- AlGaAu2Ca in P4/nmm, neutral Au vacancy (V_{Au}) (4-fold site), 30-atom supercell, elemental reference states: HSE06 (remark: doubtful: it includes the strain energy of another functional's geometry) E_form 1.09 eV
- Sn5InAu3Ni3 in P3m1, neutral Ni vacancy (V_{Ni}) (site 1 of 3), 36-atom supercell, elemental reference states: r²SCAN E_form 0.69 eV
- GaPd2Ba in Pmmn, neutral Ba self-interstitial (Ba_{i}), 32-atom supercell, elemental reference states: HSE06 (remark: doubtful: it includes the strain energy of another functional's geometry) E_form 2.00 eV
- In2CuNiPd in P3m1, neutral antisite Cu on the Pd sublattice (Cu_{Pd}) (next to 3 Cu, 5 In and 3 Ni), 30-atom supercell, elemental reference states: HSE06 (remark: doubtful: it includes the strain energy of another functional's geometry) E_form 1.02 eV
- TaRh in P4/nmm, neutral Ta vacancy, 32-atom cell, Rh-rich: r²SCAN E_form 2.59 eV
- ordered Sn0.6Ge0.4 in Cm, neutral Sn vacancy (V_{Sn}) (site 2 of 6), Ge-rich environment, 30 atoms per supercell: r²SCAN E_form 2.15 eV
- ScY12La3 in P4/mmm, neutral antisite Sc on the La sublattice (Sc_{La}) (site 2 of 2), 32-atom supercell, elemental reference states: LDA (remark: doubtful: it includes the strain energy of another functional's geometry) E_form 0.47 eV
- BaIr2O6 in P-31m, neutral O interstitial, 27-atom cell, from the pure elements: GGA-PBEsol E_form 0.69 eV
- Pt3Mo8W in P2/m, neutral Pt vacancy (V_{Pt}) (next to 10 Mo and 2 W), 24-atom supercell, elemental reference states: MACE-MPA-0 (machine-learned potential) E_form 4.11 eV
- TiHf5C6 in P4/mmm, neutral Hf vacancy (V_{Hf}) (site 3 of 3), 48-atom supercell, elemental reference states: r2SCAN-L (remark: doubtful: it includes the strain energy of another functional's geometry) E_form 9.11 eV
- Mo2P3 in P-6m2, neutral P vacancy (V_{P}) (4-fold site), P-rich environment, 35 atoms per supercell: HSE06 (remark: doubtful: it includes the strain energy of another functional's geometry) E_form 3.63 eV
- W2Ti2N3 in I4/mmm, neutral W self-interstitial (W_{i}), 35-atom supercell, elemental reference states: HSE06 (remark: doubtful: it includes the strain energy of another functional's geometry) E_form 9.93 eV
- LuYO3 in R3c, neutral antisite Y on the Lu sublattice (Y_{Lu}), 30-atom supercell, elemental reference states: GGA-PBEsol E_form -0.05 eV
- Ca3STe2 in P63/mmc, neutral Te-on-S antisite, 36-atom cell, from the pure elements: PET-OMAD-S (machine-learned potential) E_form 0.79 eV
- RbCl2 in I4/mmm, neutral Ar interstitial (Ar_{i}), Rb-rich environment, 30 atoms per supercell: vdW-DF3-opt2 E_form 0.08 eV
- Co3Ru3Ge2Si4 in Amm2, neutral Ru vacancy (V_{Ru}) (next to 2 Co, 4 Ge, 4 Ru and 4 Si), 36-atom supercell, elemental reference states: GGA-PBEsol E_form 0.86 eV